Calculated properties

We ran LDA on C<sub>2</sub>GaSeTi<sub>4</sub> (No. 187) and found that its electronic DOS in a window of about ±0.2 eV centered on the Fermi energy is 0.278 states/eV per atom.

When AgCuGa<sub>3</sub>Ni<sub>3</sub> (No. 25) (under biaxial strain of +1.5% in the (100) plane) is calculated with r2SCAN, the largest Ga–ligand distance in the first coordination shell is 2.888 Å and the lattice strain perpendicular to the (100) planes is -1.480 %.

We ran PBEsol on OsIn2 (Fddd) and found that its lowest zone-centre optic mode frequency (negative when imaginary) is 45.27 cm⁻¹.

We ran PBEsol+SOC on Ti3Cu4 (I4/mmm) (-2.4% biaxial strain in the (001) plane) and found that its calculated energy gap is 0.00 eV.